| compound | space group | system | theory | remark | A_iso(⁶⁹Ga) [MHz] | axial hyperfine coupling constant b of ⁶⁹Ga (with A∥ = a + 2b) [MHz] |
|---|---|---|---|---|---|---|
| GaN | - | Si_{N}, charge 0, spin 1/2, about C1 symmetry, nucleus: Ga with 4 N at 1.93 to 1.95 Å, 4.94 Å from the atom with the most spin | DD-PBE0 on HSE06 geometries | the isotropic part lacks core polarization | 23.8 | 2.90 |
| monoclinic Ga2O3 | - | Cr_{Ga}, charge +2, spin 1/2, on the Ga site with 4 O at a mean 1.84 Å, about Cs symmetry, nucleus: Ga with 6 O at 1.90 to 2.14 Å, 3.33 Å from the atom with the most spin | hybrid DFT (HSE06) | the isotropic part lacks core polarization | 11.4 | 1.07 |
| InGaZnO4 | P2/m | Mn on Ga's site, Ga and Zn ordered in rows, charge +1, spin 3/2, about Cs symmetry, nucleus: Ga with 4 O at 1.88 to 1.90 Å, 3.15 Å from the atom with the most spin | DD-PBE0 on HSE06 geometries | the isotropic part lacks core polarization | 12.9 | 1.12 |
| GaP | - | P_{i}, charge 0, spin 1/2, about Cs symmetry, nucleus: Ga with 4 P at 2.36 to 2.37 Å, 5.42 Å from the atom with the most spin, mean of 2 alike | r2SCAN on HSE06 geometries | the isotropic part lacks core polarization; in a test radical the isotropic part was over 25% off the all-electron value | 25.3 | 3.20 |
| GaAs | - | As_{Ga}, charge +1, spin 1/2, about Td symmetry, nucleus: Ga with 4 As at 2.45 to 2.46 Å, 4.63 Å from the atom with the most spin, mean of 12 alike | hybrid DFT (HSE06) | the isotropic part lacks core polarization | -1.53 | -0.10 |